DFT results

| compound | symmetry | case | method | remark | result |
|---|---|---|---|---|---|
| the reaction RuOF4* + Zn* → RuOF3* + ZnF* on Ru(0001) | - | - | harmonic transition-state theory on r2SCAN+rVV10//rev-vdW-DF2 | the same calculation in rev-vdW-DF2 missed its lab check on barriers; the saddle is only one stage's, and another may be higher; DFT didn't follow the whole path | log10 of the forward rate constant in s⁻¹ at 200 °C, per site at unit coverages 12.8; log10 of the forward rate constant in s⁻¹ at 300 °C, per site at unit coverages 12.7; log10 of the forward rate constant in s⁻¹ at 400 °C, per site at unit coverages 12.7; lg(k_rev/s⁻¹) at 300 °C, site-normalised, unit coverages 6.3 |
| gaseous SiH2Cl | - | name: chlorosilyl radical | CCSD(T)//ωB97X-D3(BJ) | not checked against measurements | IE_v 8.81 eV; VEA 1.14 eV; VDE (anion) 2.51 eV |
| dication [MoCl(H2O)5]²⁺ in water | - | six-coordinate octahedral, total spin 3/2 | B3LYP-D4/C-PCM with 12 explicit outer waters | - | mean Mo–Cl bond distance 2.425 Å; mean Mo–O(H2O) bond length 2.155 Å; number of hydrogen bonds accepted from the solute by outer-shell water molecules 10; count of accepted hydrogen bonds from outer-sphere water 2 |
| SiH(CH3)2* → SiHCH3* + CH3* on Cu(111) | - | - | r2SCAN+rVV10//rev-vdW-DF2 | not checked against measurements | ΔE_rxn (species adsorbed separately) 0.72 eV |
| Pca2₁ Hf0.5Zr0.5O2 with 6.25% Ce on the cation sites | - | (111) film, -2% biaxial strain, one Hf15Zr15Ce2O64 SQS, lowest-barrier unconstrained switching path found, 32 f.u. | r2SCAN+rVV10 | not checked against measurements | transition-state energy for polarization switching, relative to the initial polar state 26.9 meV per formula unit |
| a-Al2O3 slab with 7.2 surface OH per nm² | - | reaction O-H* + MoCl5 → O-MoCl4* + HCl at a full inhibitor layer of acetic acid (bound by AcOH + OH* → C2H3O2* + H2O; 5.4 per nm²), less one molecule per cell,, 10 Pa gas pressure, 1.11 nm² cell | transition-state theory on optB88-vdW//r2SCAN+rVV10 | not checked against measurements; a surface atom is drawn up, over an unknown barrier; from a constrained structure, not a true saddle; one patch of a glass that a learned potential made; the reference layer relaxed to a lower form; the slab has a lower form; the top may be a constrained point on the way into the layer; with estimated vibrations | Arrhenius activation energy E_a with the adsorbed state as initial state, T = 400 °C 2.51 eV; lg(k/s⁻¹) for the reaction starting from the adsorbed state, 400 °C -5.6; log10(k_rev/s⁻¹) at 400 °C -0.4; base-10 logarithm of the reactive sticking coefficient, 400 °C -15.9 |
| B19′ ZrCu | - | r²SCAN geometry, a < b < c setting | HSE06 + Boltzmann transport with a constant mean free path | not checked against measurements; the lattice has imaginary phonons at 295 K in one or more functionals | three-axis-averaged transverse orbital Δρ/ρ(0) at Bℓ = 100 T nm (ℓ the mean free path) 1.3 %; three-axis-averaged transverse orbital Δρ/ρ(0) at Bℓ = 1000 T nm (ℓ the mean free path) 34 %; longitudinal orbital magnetoresistance Δρ/ρ at Bℓ = 100 T nm, averaged over three axes 0.49 %; longitudinal orbital magnetoresistance Δρ/ρ at Bℓ = 1000 T nm, averaged over three axes 11 % |
| gas-phase fragmentation of the PbOCl⁻ anion to PbO⁻ and atomic chlorine | - | - | ωB97M-V//ωB97X-D3(BJ) | not checked against measurements; unsure, as CCSD(T) disagrees | dissociation energy at 0 K 4.22 eV |
| InGaZnO4 | P2/m | Ag_Ga, Ga and Zn ordered in rows, charge -1, spin 1/2, about Cs symmetry, nucleus: Ag with 5 O at 2.09 to 2.23 Å, part of the defect and with the most spin | PBEsol on HSE06 geometries | - | integrated spin magnetization in the atom's Voronoi volume 0.411 electrons |
| organosilicate glass (SiCOH) with one methyl group to three Si (modelled as Si30C10O55H30) | - | reaction Si-O + NH3 → Si-NH2 + H-O of one molecule with one Si-O bond, at one 1.6 Å bond picked as typical, with the attacked Si bonded to 4 O, and the leaving O to 2 Si at an angle of 153° to the bond | r2SCAN+rVV10 | this method missed its lab check on reaction energies; the glass is a bond-switching model | product-state energy with the free molecule plus empty glass as the zero of energy (negative = more stable) 1.00 eV |
| Zr4Al3 | P6/mmm | monocrystalline, zero surface specularity, mean over crystallographic orientations | r2SCAN + a Boltzmann size-effect model | not checked against measurements; its bulk resistivity comes from a calculation that missed its lab check | square-wire resistivity at 295 K and 5 nm linewidth 63.8 μΩ·cm; square-wire resistivity at 295 K and 10 nm linewidth 43.9 μΩ·cm; square-wire resistivity at 295 K and 20 nm linewidth 33.9 μΩ·cm; square-wire resistivity at 295 K and 50 nm linewidth 28.2 μΩ·cm |
| *Al(CH3)3Cl → *Al(CH3)3 + *Cl over Rh(111) | - | - | RPBE//rev-vdW-DF2 | a pose with a barely broken bond is lower; an earlier saddle may be higher; the saddle is mainly another motion than the bond's breaking; further bonds break past the saddle | activation energy (E_a) relative to the adsorbed reactant state 0.47 eV |